With EAM (force field), we obtain for FeSi-type PtAl a volume of 15.3 Å³ per atom.
Calculations on CSi₃ in #156 with PBEsol yield a volume of 14.5 Å³ per atom.